DFT results

| Crystal | Space group | Functional | Debye temperature ΘD from the average sound velocity [K] |
|---|---|---|---|
| TiSrBaS4 | P21/m, #11 | GGA-PBEsol | 192.7 |
| La3ScS6 | P3m1 | GGA-PBEsol | 218.3 |
| SnHg2GeAs4 | I-42m, #121 | GGA-PBEsol | 197.0 |
| Ga2InAsSb2 | Cm, #8 | PET-MAD-S 1.6 (machine-learned potential) | 245.9 |